Computed values

When the recoil ejection of H from the surface of amorphous Si2N2O surface with 1.7 nm⁻² NH2, 3.4 nm⁻² OH and 3.4 nm⁻² NH (single trajectory, H bonded to 1 surface O atom and 1.06 Å lower than the highest atom, given 7.368 eV of kinetic energy along the outward normal, 1.18 nm² supercell, T = 0 K) is calculated with r²SCAN molecular dynamics (remark: a learned potential made the glass), the peak retarding force on the recoiling hydrogen atom is 5.71 eV/Å, the outward z-displacement of H at max. force is 1.14 Å, the exit angle relative to the surface normal as the hydrogen breaks free is 81 °, the E_kin,∥(H) on clearing the surface is 1.71 eV, the Ek(slab) when the H gets clear of the surface is 0.19 eV and the Δr_max of the slab atoms as the ejected H comes clear is 0.17 Å.